DFT results

A neutral Cu monovacancy (next to 1 Au and 11 Cu) in orthorhombic AuCu4 (#71) (supercell size: 35 atoms) was studied in r2SCAN, where its avg. 1NN radial relaxation around the defect (+ outward, − inward) equals -0.023 angstrom and its max. displacement of host atoms equals 0.047 angstrom.